Within r2SCAN+U, CrSbO4 (P21/c, monoclinic) is found to have a magnitude of the spin contribution to the chromium magnetic moment in the presence of SOC of 2.43 μB.

LiPa2O5 (C2/c, monoclinic) was studied in r2SCAN meta-GGA, where its magnitude of the spin contribution to the protactinium magnetic moment in the presence of SOC equals 0.30 μB and its total spin magnetic moment with spin-orbit coupling equals 0.78 μB per formula unit.

Within r2SCAN meta-GGA, MnAgAu2 (Fm-3m) is found to have a magnitude of the spin contribution to the manganese magnetic moment in the presence of SOC of 4.30 μB.

SnV2WO8 (Cmmm, orthorhombic) was studied in r2SCAN+U, where its magnitude of the spin contribution to the vanadium magnetic moment in the presence of SOC equals 1.51 μB.

Within r2SCAN meta-GGA, VW2MnB4 (Pmm2) is found to have a magnitude of the spin contribution to the manganese magnetic moment in the presence of SOC of 2.56 μB and a total spin magnetic moment with spin-orbit coupling of 2.67 μB per formula unit.

Within r2SCAN+rVV10, AgHfCl6 (C2/m, monoclinic) is found to have a magnitude of the spin contribution to the silver magnetic moment in the presence of SOC of 0.36 μB.

Within r2SCAN+U, PbNiPuO6 (P-31c) is found to have a magnitude of the spin contribution to the nickel magnetic moment in the presence of SOC of 1.66 μB and a magnitude of the spin contribution to the plutonium magnetic moment in the presence of SOC of 2.00 μB.

Within r2SCAN+U, Ra2UPuO6 (Fm-3m, cubic) is found to have a magnitude of the spin contribution to the uranium magnetic moment in the presence of SOC of 0.93 μB, a magnitude of the spin contribution to the plutonium magnetic moment in the presence of SOC of 4.07 μB and a total spin magnetic moment with spin-orbit coupling of 5.77 μB per formula unit.

LaTa2Co9 (R-3m, rhombohedral) was studied in r2SCAN meta-GGA, where its magnitude of the spin contribution to the lanthanum magnetic moment in the presence of SOC equals 0.19 μB and its magnitude of the spin contribution to the tantalum magnetic moment in the presence of SOC equals 0.17 μB.

MgMnSnO4 (Imma, orthorhombic) was studied in r2SCAN+U, where its magnitude of the spin contribution to the manganese magnetic moment in the presence of SOC equals 4.09 μB.

LiGd2OsO6 (P21/c, monoclinic) was studied in r2SCAN meta-GGA, where its magnitude of the spin contribution to the gadolinium magnetic moment in the presence of SOC equals 6.82 μB and its magnitude of the spin contribution to the osmium magnetic moment in the presence of SOC equals 1.29 μB.

Within r2SCAN+U, Rb2MnTeO6 (P-31c) is found to have a magnitude of the spin contribution to the manganese magnetic moment in the presence of SOC of 2.69 μB.

HfTaFe2 (P4/mmm, tetragonal) was studied in r2SCAN meta-GGA, where its magnitude of the spin contribution to the iron magnetic moment in the presence of SOC equals 1.39 μB.

Within r2SCAN meta-GGA, FrCr5S8 (C2/m, monoclinic) is found to have a magnitude of the spin contribution to the chromium magnetic moment in the presence of SOC of 2.73 μB.

Tl3AgMn2Cl8 (P-3m1, trigonal) was studied in r2SCAN+U+rVV10, where its magnitude of the spin contribution to the manganese magnetic moment in the presence of SOC equals 4.26 μB.

Within r2SCAN meta-GGA, TlCrPuO6 (P-31c, trigonal) is found to have a magnitude of the spin contribution to the chromium magnetic moment in the presence of SOC of 2.14 μB, a magnitude of the spin contribution to the plutonium magnetic moment in the presence of SOC of 2.23 μB and a total spin magnetic moment with spin-orbit coupling of 4.83 μB per formula unit.

Ba4Th3PuN8 (R-3m, rhombohedral) was studied in r2SCAN meta-GGA, where its magnitude of the spin contribution to the plutonium magnetic moment in the presence of SOC equals 3.55 μB and its total spin magnetic moment with spin-orbit coupling equals 3.83 μB per formula unit.

Tl2OsCl2F4 (C2/m, monoclinic) was studied in r2SCAN meta-GGA, where its magnitude of the spin contribution to the osmium magnetic moment in the presence of SOC equals 0.91 μB.

Within r2SCAN+U, TlNpVCl6 (P-31c, trigonal) is found to have a magnitude of the spin contribution to the neptunium magnetic moment in the presence of SOC of 3.57 μB and a magnitude of the spin contribution to the vanadium magnetic moment in the presence of SOC of 2.50 μB.

BiMnRuO6 (P42nm, tetragonal) was studied in r2SCAN+U, where its magnitude of the spin contribution to the manganese magnetic moment in the presence of SOC equals 3.36 μB, its magnitude of the spin contribution to the ruthenium magnetic moment in the presence of SOC equals 1.09 μB and its total spin magnetic moment with spin-orbit coupling equals 1.97 μB per formula unit.

Within r2SCAN+U, Rb2NpCl4F2 (C2/m, monoclinic) is found to have a magnitude of the spin contribution to the neptunium magnetic moment in the presence of SOC of 2.39 μB and a total spin magnetic moment with spin-orbit coupling of 2.87 μB per formula unit.

Within r2SCAN meta-GGA, FeNi2Pt9 (P4/mmm, tetragonal) is found to have a magnitude of the spin contribution to the iron magnetic moment in the presence of SOC of 3.53 μB, a magnitude of the spin contribution to the nickel magnetic moment in the presence of SOC of 0.96 μB, a magnitude of the spin contribution to the platinum magnetic moment in the presence of SOC of 0.28 μB and a total spin magnetic moment with spin-orbit coupling of 7.71 μB per formula unit.

D019 Co3Pt was studied in r2SCAN meta-GGA, where its magnitude of the spin contribution to the cobalt magnetic moment in the presence of SOC equals 2.04 μB, its magnitude of the spin contribution to the platinum magnetic moment in the presence of SOC equals 0.36 μB and its total spin magnetic moment with spin-orbit coupling equals 6.05 μB per formula unit.

Within r2SCAN meta-GGA, Ni2Pt6Sn (C2/m, monoclinic) is found to have a magnitude of the spin contribution to the nickel magnetic moment in the presence of SOC of 0.89 μB.